{"formula": "PdCo", "sg": "P3̄m1", "xc": "EAM (force field)", "V/N [Å^3/atom]": 13}
{"formula": "ordered ZnS₀.₆Se₀.₂Te₀.₂", "sg": "R3m", "case": "-1.2% biaxial strain in the (0001) plane", "xc": "DFT (PBE)", "computed E_gap [eV]": 0.2}